First-principles data

With LDA, we obtain for CuRuPdHf in P4/mmm, #123 (1:1 superlattice) a density of states within about 0.4 eV of the Fermi energy of 0.586 states/eV per atom.

With LDA (VWN), we obtain for Ag$_4$Mg$_6$SrBa in Pmmm, #47 (1:1 superlattice) a density of states within about 0.4 eV of the Fermi energy of 0.542 states/eV per atom.

With MGGAC, we obtain for RhTi$_3$Hf$_2$ in R$\bar{3}$m, #166 a density of states within about 0.4 eV of the Fermi energy of 1.213 states/eV per atom.

Calculations on Pd$_2$Ti$_2$SiGe in P2$_1$/m, #11 (2:2 superlattice) with PBEsol (remark: doubtful: the average over energy may be far from the value at the Fermi level itself, and can even change the other way) yield a density of states within about 0.4 eV of the Fermi energy of 0.460 states/eV per atom.

With HSE06, we obtain for AuHgCuLa in C2/m, #12 (2:2 superlattice) a density of states within about 0.4 eV of the Fermi energy of 0.495 states/eV per atom.

Calculations on SrNiRuSiGe in P-4m2 (2 + 2 superlattice) with PBEsol (remark: doubtful: the k-mesh, or the interpolation on it, may be too coarse) yield a density of states within about 0.4 eV of the Fermi energy of 0.472 states/eV per atom.

Calculations on RuFeLa$_2$Ge$_2$ in P2$_1$/m, #11 (2:2 superlattice) with AM05 yield a density of states within about 0.4 eV of the Fermi energy of 0.812 states/eV per atom.

Calculations on ZnSe in Fm-3m with PBEsol yield a density of states within about 0.4 eV of the Fermi energy of 0.340 states/eV per atom.